Simulation summary

We ran r²SCAN on RuCoSi4 (space group R-3m, no. 166) and found that its density of states within about 0.2 eV of the Fermi level is 0.341 states/eV per atom.
When a 2D sheet of SnCl5 is calculated with optB86b-vdW, the density of states within about 0.2 eV of the Fermi level is 0.758 states/eV per atom.
When IrO2 (space group P42/mnm) (+2% biaxial strain in the (110) plane, other dimensions held) is calculated with optB88-vdW, the density of states within about 0.2 eV of the Fermi level is 0.530 states/eV per atom.
We ran PBEsol on dyscrasite (Ag3Sb) (space group Pmm2, no. 25) and found that its density of states within about 0.2 eV of the Fermi level is 0.276 states/eV per atom, its mean Fermi velocity is 8.982 10⁵ m/s and its energy relative to the Pmmn structure is 51.92 meV/atom.
When a 2D sheet of TiPtSe2Te2 (uniaxial ε = +4% along the shortest lattice translation) is calculated with PBEsol, the density of states within about 0.2 eV of the Fermi level is 0.253 states/eV per atom, the energy relative to the unstrained cell is 7.860 meV/atom and the uniaxial stress, positive in tension is 1.884 N/m.
We ran optB88-vdW on Nb2CN (space group P4/mmm, no. 123) and found that its density of states within about 0.2 eV of the Fermi level is 0.462 states/eV per atom and its mean Fermi velocity is 7.468 10⁵ m/s.
We ran PBE on LaAgAl3 (space group I4mm) (on the lattice of LaCuAl3) and found that its density of states within about 0.2 eV of the Fermi level is 0.269 states/eV per atom.
When MgW (space group Cmmm, no. 65) (-1.5% (001) biaxial strain) is calculated with PBE, the density of states within about 0.2 eV of the Fermi level is 0.547 states/eV per atom, the mean Fermi velocity is 5.359 10⁵ m/s, the energy relative to the unstrained cell is 9.686 meV/atom and the mean in-plane stress, positive in tension is -6.237 GPa.
We ran PBEsol on FePdAsCl (space group Pmm2, no. 25) (lattice parameters set to FeNiAsCl values) and found that its density of states within about 0.2 eV of the Fermi level is 0.633 states/eV per atom, its mean Fermi velocity is 2.691 10⁵ m/s, its spin polarisation near the Fermi level is -28.61 % and its largest spin moment on one atom is 2.998 μB.
We ran optB88-vdW on WTiS2Te2 (space group P-6m2, no. 187) and found that its density of states within about 0.2 eV of the Fermi level is 0.611 states/eV per atom.
We ran PBEsol on Sn2Pb3CGe4 (space group R3m, no. 160) and found that its density of states within about 0.2 eV of the Fermi level is 0.184 states/eV per atom.
When VNbO4 (space group Cmmm, no. 65) (lattice parameters set to CrNbO4 values) is calculated with PBEsol, the density of states within about 0.2 eV of the Fermi level is 0.674 states/eV per atom, the spin polarisation near the Fermi level is 86.59 % and the largest spin moment on one atom is 1.550 μB.
We ran PW91 on LaPt5 (space group P6/mmm, no. 191) (+1.5% (0001) biaxial strain) (remark: doubtful) and found that its density of states within about 0.2 eV of the Fermi level is 0.641 states/eV per atom.
We ran PBEsol on Fe3Pt2Ni3 (space group Pmmm) and found that its density of states within about 0.2 eV of the Fermi level is 0.713 states/eV per atom, its spin polarisation near the Fermi level is -41.89 % and its largest spin moment on one atom is 2.846 μB.
When TaSiCSn (space group Pmm2, no. 25) (-2.4% biaxial (001) strain at constant perpendicular cell length) is calculated with PBE, the density of states within about 0.2 eV of the Fermi level is 0.467 states/eV per atom, the mean Fermi velocity is 4.362 10⁵ m/s and the mean in-plane stress, positive in tension is -7.013 GPa.
We ran r2SCAN+D3(BJ) on LiAg2H6 (space group P321) (+3% biaxial strain in the (10-10) plane) and found that its density of states within about 0.2 eV of the Fermi level is 0.113 states/eV per atom.
We ran PBE+D3(BJ) on WTaSe2Te2 (space group P3m1, no. 156) and found that its density of states within about 0.2 eV of the Fermi level is 0.544 states/eV per atom.
We ran PBE on L12 PtNi3 (space group Pm-3m, no. 221) and found that its density of states within about 0.2 eV of the Fermi level is 1.634 states/eV per atom, its mean Fermi velocity is 2.509 10⁵ m/s, its spin polarisation near the Fermi level is -67.34 %, its largest spin moment on one atom is 0.719 μB, its Drude plasma energy (mean over directions) is 6.406 eV and its resistivity times mean free path, ρλ (mean over directions) is 4.990 10⁻¹⁶ Ω m².
We ran RPBE on VNbCN (space group P4/mmm, no. 123) (+2.4% biaxial (001) strain at constant perpendicular cell length) and found that its density of states within about 0.2 eV of the Fermi level is 0.622 states/eV per atom and its mean Fermi velocity is 4.948 10⁵ m/s.
We ran PW91 on gray tin (tin) and found that its density of states within about 0.2 eV of the Fermi level is 0.064 states/eV per atom.
We ran LDA on K2HfMoS6 (space group P4/mmm) (at 6 GPa) (remark: doubtful) and found that its density of states within about 0.2 eV of the Fermi level is 0.430 states/eV per atom.
When Ag5CuSn2 (space group Pmm2, no. 25) (+3% strain applied along the [100] axis) is calculated with PBEsol, the density of states within about 0.2 eV of the Fermi level is 0.285 states/eV per atom.
When ReVS4 (space group P-6m2, no. 187) is calculated with PBE, the density of states within about 0.2 eV of the Fermi level is 0.880 states/eV per atom.
When Ga4C (space group P-43m, no. 215) (at a pressure of 6 GPa) is calculated with RPBE, the density of states within about 0.2 eV of the Fermi level is 0.308 states/eV per atom.